Mg₄La₂IrRh (Amm2), (010) facet, t_film = 6.2 Å by DFT-r2SCAN → average nearest-neighbor distance 2.650 Å, geometric slab thickness excluding atomic radii 4.387 Å, minimum nearest-neighbour distance 2.357 Å